Simulation summary

| crystal | system | method | remark | result |
|---|---|---|---|---|
| adsorbate-free Al(111) | reaction Co(C5H5)(CO)* → Co(C5H5)* + CO* (further dissociation; following CoCp(CO)2 → Co(C5H5)(CO)* + CO*; the grafted Co is bonded to three Al of the surface), 1.10 nm² cell | transition-state theory on RPBE//r2SCAN+rVV10 | not checked against measurements | log10 of the rate constant of crossing the barrier in s⁻¹ (100 °C) 4.4; log10 of the rate constant of crossing the barrier in s⁻¹ (200 °C) 6.2; log10 of the rate constant of crossing the barrier in s⁻¹ (300 °C) 7.3; log10 of the rate constant of crossing the barrier in s⁻¹ (400 °C) 8.1 |
| hydroxylated hexagonal La2O3(0001) at a coverage of 10.0 OH per nm² | reaction O-H* + O-AlMe(OiPr)* → (O)2Al(OiPr)* + CH4 (later ligand exchange; following O-H* + AlMe2(OiPr) → O-AlMe(OiPr)* + CH4; the grafted Al is bonded to one O and one OH of the surface), 1.20 nm² cell | transition-state theory on ωB97M-V//r2SCAN+rVV10 | r2SCAN+rVV10 missed its lab check on barriers; may be largely strain | log10 of the rate constant of crossing the barrier in s⁻¹ (100 °C) -9.2; log10 of the rate constant of crossing the barrier in s⁻¹ (200 °C) -4.5; log10 of the rate constant of crossing the barrier in s⁻¹ (300 °C) -1.5; log10 of the rate constant of crossing the barrier in s⁻¹ (400 °C) 0.7 |
| α-cristobalite SiO2(101) with 4.9 single silanols per nm² | reaction Ge-O-H* + ZnEt2 → Ge-O-ZnEt* + C2H6 (next cycle's ligand exchange; following O-H* + GeCl4 → O-GeCl3* + HCl and then O-GeCl3* + H2O → O-GeCl2(OH)* + HCl and then O-GeCl2(OH)* + H2O → O-GeCl(OH)2* + HCl and then O-GeCl(OH)2* + H2O → O-Ge(OH)3* + HCl; the grafted Ge is bonded to one O of the surface), 1.63 nm² cell | transition-state theory on rev-vdW-DF2//r2SCAN+rVV10 | r2SCAN+rVV10 missed its lab check on barriers | log10 of the rate constant of crossing the barrier in s⁻¹ (from the adsorbed state, 300 °C) 5.9; log10 of the rate constant of crossing the barrier in s⁻¹ (from the adsorbed state, 400 °C) 6.9 |
| Si(100)-(2×1), with one OH and one H on each dimer, and every OH on the same side of the row | reaction O-H* + O-SiH3* → (O)2SiH2* + H2 (later ligand exchange; following O-H* + SiH3(NiPr2) → O-SiH3* + HNiPr2; the grafted Si is bonded to one O of the surface), 1.18 nm² cell | transition-state theory on HSE06-D3(BJ)//r2SCAN+rVV10 with a ωB97M-V cluster correction | r2SCAN+rVV10 missed its lab check on barriers; may be largely strain | log10 of the rate constant of crossing the barrier in s⁻¹ (100 °C) -11.2; log10 of the rate constant of crossing the barrier in s⁻¹ (200 °C) -6.5; log10 of the rate constant of crossing the barrier in s⁻¹ (300 °C) -3.5; log10 of the rate constant of crossing the barrier in s⁻¹ (400 °C) -1.3 |
| amorphous Si3N4 surface terminated with 4.3 NH2 and 4.3 NH per nm² | etch step (*N)SiF3 + HF(g) + NH3(g) → *NH + NH3(g) + SiF4(g) (HF breaking the last Si-N back bond, with NH3 as the proton's relay; once the site has reacted with 2 HF), at the Si that starts bonded to F at 1.58, F at 1.58, F at 1.58 and N at 1.67 Å, whose 1.67 Å bond breaks, 1.16 nm² cell | transition-state theory on rev-vdW-DF2//r2SCAN+rVV10 | r2SCAN+rVV10 missed its lab check on barriers; its edge-sharing tetrahedra may be unusually reactive; one patch of a glass that a learned potential made; one site of one small amorphous model; the products lie above the transition state; the surface is metastable, as it has a lower form | log10 of the rate constant of crossing the barrier in s⁻¹ (from an intermediate, 25 °C) 3.1; log10 of the rate constant of crossing the barrier in s⁻¹ (from an intermediate, 250 °C) 7.3; log10 of the rate constant of crossing the barrier in s⁻¹ (from an intermediate, 600 °C) 9.6 |
| clean AlN(10-10) surface | etch step *NH2 + *NH → *N + NH3(g) (NH3 forming from NH2 and a neighbouring NH; once the site has reacted with 3 HBr), 0.93 nm² cell | transition-state theory on r2SCAN+rVV10 | not checked against measurements; the initial surface may have a lower form; the products lie above the transition state | log10 of the rate constant of crossing the barrier in s⁻¹ (25 °C) -37.4; log10 of the rate constant of crossing the barrier in s⁻¹ (250 °C) -15.5; log10 of the rate constant of crossing the barrier in s⁻¹ (600 °C) -3.8 |
| (001)-(2×1) surface of Ge, clean away from the reaction site | reaction CH2* → CH* + H* (decomposition of an adsorbed fragment; the group's H moves to a surface Ge atom that is two bonds from its site) bridging the two atoms of one dimer (Ge and Ge), 2.56 nm² cell | transition-state theory on r2SCAN+rVV10 | this method missed its lab check on barriers; other bonds change too; the surface rearranged as it relaxed | log10 of the rate constant of crossing the barrier in s⁻¹ (from the start of the path, 300 °C) -7.7; log10 of the rate constant of crossing the barrier in s⁻¹ (from the start of the path, 400 °C) -4.6; log10 of the rate constant of crossing the barrier in s⁻¹ (from the start of the path, 500 °C) -2.3 |
| bare (0001) surface of α-Al2O3 | ligand transfer O* + TiF4 → O-TiF3* + F*, which hands F to a top Al atom (originally bonded to 3 O), 1.37 nm² cell | transition-state theory on HSE06-D3(BJ)//r2SCAN+rVV10 | not checked against measurements; a higher saddle may lie on the way | log10 of the rate constant of crossing the barrier in s⁻¹ (from the adsorbed state, 150 °C) 11.8; log10 of the rate constant of crossing the barrier in s⁻¹ (from the adsorbed state, 250 °C) 12.0; log10 of the rate constant of crossing the barrier in s⁻¹ (from the adsorbed state, 350 °C) 12.2 |
| chlorine-passivated germanium (001) surface with 2×1 periodicity | reaction Sn (second layer) + Ge (top layer) → Sn (top layer) + Ge (second layer) (direct exchange between the top two layers; the two bonded atoms swap places directly, with no adatom or vacancy to help), 2.56 nm² cell | transition-state theory on HSE06-D3(BJ)//r2SCAN+rVV10 | not checked against measurements; a structure isn't fully relaxed; its electronic state is in doubt | log10 of the rate constant of crossing the barrier in s⁻¹ (300 °C) -8.1; log10 of the rate constant of crossing the barrier in s⁻¹ (400 °C) -4.8; log10 of the rate constant of crossing the barrier in s⁻¹ (500 °C) -2.3 |